ZrTe<sub>2</sub> (R-3m); optB88-vdW; atomic volume: 33 Å^3/atom
GeSb<sub>2</sub>Te<sub>4</sub> (R3m); rVV10; atomic volume: 33 Å^3/atom
InAlPBi (P-4m2); DFT-LDA; atomic volume: 27 Å^3/atom
Cu<sub>2</sub>SiS<sub>2</sub>Te (Imm2); MACE-MPA-0 (machine-learned potential); atomic volume: 21 Å^3/atom
LiBa2RuO6 (Fm-3m); r²SCAN+rVV10; atomic volume: 13 Å^3/atom
ordered Si<sub>0.5</sub>Sn<sub>0.5</sub> (P-6m2), at 1 gigapascals; SevenNet-0+D3(BJ) (machine-learned potential); atomic volume: 26 Å^3/atom
HgAl2Se2 (C2/m); SevenNet-0 (machine-learned potential) (remark: doubtful: it relaxed to a cell whose proportions differ from the given one's by over 8%); atomic volume: 31 Å^3/atom
Hg4S2SeTe (Cm); HISS; atomic volume: 28 Å^3/atom